First-principles data

crystal & space group & theory & calculated bandgap [eV] \\
\hline
witherite (BaCO3) & Pnma & DFT-HSE06 & 6.28 \\